DFT results

intermetallic MoRh2Zn2 (space group Cmmm) | r2SCAN (remark: elastically unstable) | C11: 336 GPa | C12: 116 GPa | C13: 70.5 GPa | C22: 220 GPa | C23: 107 GPa | C33: 310 GPa
intermetallic La2InGa2 (space group Cmmm) | r2SCAN | C44: 42.7 GPa | C55: 55.9 GPa | C66: 41.4 GPa
Ag4SiP8 (space group I41/a) | r2SCAN | C16: -5.7 GPa
Pb6MoO6(BO3)2 (space group Cmcm) | r2SCAN+rVV10 | C11: 84.9 GPa | C12: 26.6 GPa | C13: 27.3 GPa | C22: 70.2 GPa | C23: 31.4 GPa | C33: 75.4 GPa
Y3IrCu2Al3 (space group P-62m) | r2SCAN | C11: 130 GPa | C12: 66.2 GPa | C13: 80.4 GPa | C33: 129 GPa | C44: 47.4 GPa
intermetallic MgZrRhIn (space group F-43m) | r2SCAN | C11: 154 GPa | C12: 109 GPa | C44: 83.6 GPa
Ba5P5I3 (space group C2/m) | r2SCAN+rVV10 | C11: 52.2 GPa | C12: 15.3 GPa | C13: 22.2 GPa | C22: 57.0 GPa | C23: 23.4 GPa | C33: 49.0 GPa
intermetallic MgIr2Al (space group P4/mmm) | r2SCAN | C11: 377 GPa | C12: 111 GPa | C13: 133 GPa | C33: 355 GPa | C44: 129 GPa | C66: 109 GPa
Ca3VN3 (calcium vanadium nitride) (space group Cmcm) | r2SCAN | C44: 57.1 GPa | C55: 51.5 GPa | C66: 57.0 GPa
intermetallic Ba2Sn6Bi (space group P-3m1) | r2SCAN | C11: 53.6 GPa | C12: 40.9 GPa | C13: 31.2 GPa | C33: 63.9 GPa | C44: 15.3 GPa | C14: 1.8 GPa
Ba5La3S8 (barium lanthanum sulfide) (space group R-3m) | r2SCAN+rVV10 | C11: 102 GPa | C12: 32.0 GPa | C13: 45.8 GPa | C33: 90.8 GPa | C44: 47.8 GPa | C14: -18.9 GPa
TiMn2P12 (titanium manganese phosphide) (space group C2/c) | r2SCAN | C44: 98.8 GPa | C55: 129 GPa | C66: 111 GPa | C15: 9.9 GPa | C25: 10.4 GPa | C35: -11.8 GPa
defect chalcopyrite HgGa2S4 | r2SCAN | C16: 1.5 GPa
intermetallic CaPd4Al6 (space group P-6m2) | r2SCAN | C11: 173 GPa | C12: 96.7 GPa | C13: 86.5 GPa | C33: 185 GPa | C44: 48.0 GPa
Ti3Ni5 (space group P4/mmm) | r2SCAN | C11: 226 GPa | C12: 197 GPa | C13: 131 GPa | C33: 309 GPa | C44: 69.5 GPa | C66: 120 GPa
intermetallic Hf4PdZn (space group Cmmm) | r2SCAN | C11: 186 GPa | C12: 107 GPa | C13: 96.5 GPa | C22: 174 GPa | C23: 110 GPa | C33: 186 GPa
BaSb2F12 (space group P-1) | r2SCAN+rVV10 | C45: 3.0 GPa | C46: -2.0 GPa | C56: -1.8 GPa
intermetallic MgTiCo2 (space group Fm-3m) | r2SCAN | C11: 212 GPa | C12: 66.0 GPa | C44: 76.7 GPa
LaSc3S6 (lanthanum scandium sulfide) (space group P21/m) | r2SCAN | C46: -4.3 GPa
Ba3La2(CO3)5F2 (space group C2/m) | r2SCAN | C46: 12.0 GPa
Ca2LaRuC4 (space group C2/m) | r2SCAN | C46: 12.1 GPa
gamma-Zr(H2PO4)(PO4)·2H2O | r2SCAN+rVV10 | C46: 3.0 GPa
Ba8Sr (space group Cmcm) | r2SCAN | C44: 6.0 GPa | C55: 6.0 GPa | C66: 5.1 GPa
Ga2Se2S (space group Cc) | r2SCAN | C44: 26.4 GPa | C55: 22.2 GPa | C66: 22.7 GPa | C15: -3.1 GPa | C25: -0.5 GPa | C35: -5.2 GPa